| Formula | Symmetry | Case | Functional | Remark | Hole mass (harmonic mean over directions) [m_e] |
|---|---|---|---|---|---|
| SrTaSbO<sub>6</sub> | F-43m, #216 | fixed CaTaSbO<sub>6</sub> cell | GGA-PBEsol | doubtful | 1.409 |